First-principles data

Within DFT-r2SCAN, cubic K2ReCl6 is found to have a largest spin moment on one atom of 2.469 μB. When K2ReCl6 (Fm-3m) is measured, the ordered moment is 2.6 μB (for Re, neutron diffraction). NaCl-type NdSe was studied in DFT-HSE06, where its largest spin moment on one atom equals 3.122 μB. When it is measured, the ordered moment is 1.57 μB (cubic, for Nd, 4.2 K). Fe7CoCr4O16 (P-4m2) was studied in PBE+U, where its largest spin moment on one atom equals 4.290 μB. Within DFT-PBE, Y3Co2Ge2 (Pbcm) is found to have a largest spin moment on one atom of 0.000 μB.